Simulation summary

## Au₇Ag₂In₂ (Immm, #71)
MACE-MPA-0 (machine-learned potential) results
average volume per atom: 19.7 Å3/atom